DFT results

formula; space group; case; functional; remark; result
W2MoS5Te; #156; -; DFT-r2SCAN; -; calculated E_gap 0.41 eV
PbAuF5; #2; -; DFT-HSE06; -; lowest optical phonon frequency at Γ (imaginary shown as negative) -56.10 cm⁻¹
Sc2RuCu; #225; -; vdW-DF3-opt1; -; "elastic constant C44 59.95 GPa; VRH Poisson's ratio 0.332; aggregate compressional wave velocity V_P 5.462 km s⁻¹; aggregate shear-wave velocity V_S 2.742 km s⁻¹; Debye temperature from elastic wave velocities 362.3 K"
BaCrPO6; #149; -; SCAN; doubtful: it includes the strain energy of another functional's geometry; formation enthalpy -2.44 eV/atom
Ti8AgPdZn2; #139; +1% uniaxial strain parallel to [001]; PET-MAD-S 1.6 (machine-learned potential); doubtful: it relaxed to a cell whose proportions differ from the given one's by over 8%; volume per atom 16.4 Å³/atom
KMg4As3; R-3m; -; MACE-MPA-0 (machine-learned potential); -; bulk modulus K 33 GPa
Ir2SnPb7; #8; +1% (001) biaxial strain; PET-OMat-S (machine-learned potential); -; "strain-induced change in total energy 1.510 meV/atom; average in-plane stress (σ_xx + σ_yy)/2 (tensile > 0) 0.860 GPa"
Gd2O2Te; #139; -; DFT-HSE06; -; calculated E_gap 1.76 eV